First-principles data

Crystal & System & Method & Defect bond length d_P-N (shortest) [Å] \\
\hline
beta-silicon nitride & P-P pair (PSi–PSi), charge 0, Cs symmetry & RPBE at r²SCAN's lattice & 1.552 \\